First-principles data

compound, space group, system, functional, result
Ga2AlP2Sb (11-20), P3m1, t_film = 8.0 Å, PBEsol, electron affinity 4.2 eV
Si2GeN4, Imma, -, PBE+D3, theoretical band gap 1.8 eV
palladium silicide (Pd2Si), P-62m, -, PBEsol, density of states within about 0.2 eV of the Fermi level 0.197 states/eV per atom
NaAg2SbS4, I-42m, "(100) surface, 12.1 Å film", PBE+D3(BJ), theoretical band gap 1.0 eV